Simulation summary

Within PET-OMat-S (machine-learned potential), Zr₃SiC₄ in P6₃mc, no. 186 (remark: doubtful: the cell and its end members may not have kept one structure) is found to have a formation energy referenced to the P63mc phases of SiC and ZrC of 243.1 meV atom⁻¹.